First-principles data

Task: estimate the r2SCAN result for Sr5PdAg2 [Pbam].
Answer: N(EF) 0.64 per eV per atom

Task: estimate the r2SCAN result for Ga4Sc2La3 [C2/m].
Answer: N(EF) 0.69 per eV per atom

Q: What does r2SCAN give for ZrNi2Ge [Cmcm]?
A: The N(EF) is 0.62 per eV per atom.

Q: What does r2SCAN give for Ir5Zr2Si3 [Cmc2_1]?
A: The N(EF) is 0.35 per eV per atom.

Q: What does r2SCAN give for GaZnNb4C2 [P-6m2]?
A: The N(EF) is 0.37 per eV per atom.

Task: estimate the r2SCAN result for Y2Mg7 [R-3m].
Answer: N(EF) 0.67 per eV per atom

Task: estimate the r2SCAN result for Y2LaSi6 [P6/mmm].
Answer: N(EF) 0.65 per eV per atom

Task: estimate the r2SCAN result for Ga9Ca3Ge2 [Immm].
Answer: N(EF) 0.33 per eV per atom

Task: estimate the r2SCAN result for Sn2In3Sr2 [C2/m].
Answer: N(EF) 0.48 per eV per atom

Q: What does r2SCAN give for CuLaAs2 [I4/mmm]?
A: The N(EF) is 0.22 per eV per atom.

Q: What does r2SCAN give for Pd5CdAl4 [P4/mmm]?
A: The N(EF) is 0.31 per eV per atom.

Task: estimate the r2SCAN result for Al11CoLa [C2/m].
Answer: N(EF) 0.41 per eV per atom

Task: estimate the r2SCAN result for Cu3Mn4S8 [Cm].
Answer: N(EF) 0.23 per eV per atom

Q: What does r2SCAN give for Fe2Nd2Si2C [C2/m]?
A: The N(EF) is 0.29 per eV per atom.

Task: estimate the r2SCAN result for Ga4Cu2Sr3 [C2/m].
Answer: N(EF) 0.43 per eV per atom

Task: estimate the r2SCAN result for RhFe3 [Immm].
Answer: N(EF) 0.38 per eV per atom

Q: What does r2SCAN give for YPdSn [P-62m]?
A: The N(EF) is 0.33 per eV per atom.

Q: What does r2SCAN give for Ga3Co2Eu [Cmcm]?
A: The N(EF) is 0.63 per eV per atom.

Q: What does r2SCAN give for HfZn2Sn [P4/mmm]?
A: The N(EF) is 0.30 per eV per atom.

Q: What does r2SCAN give for Mg6Pt5Cu [P2/m]?
A: The N(EF) is 0.22 per eV per atom.

Q: What does r2SCAN give for ScZrZnIn [Pmmm]?
A: The N(EF) is 0.43 per eV per atom.

Task: estimate the r2SCAN result for Zn5TaTi6 [Immm].
Answer: N(EF) 0.73 per eV per atom

Task: estimate the r2SCAN+rVV10 result for BiAg8Te6 [R-3].
Answer: N(EF) 0.47 per eV per atom

Task: estimate the r2SCAN result for Ni7Mg2P4 [Pmn2_1].
Answer: N(EF) 0.50 per eV per atom